compound; symmetry; functional; bulk modulus B0 [GPa]
LiNi2P3O10; No. 11; r2SCAN+U; 120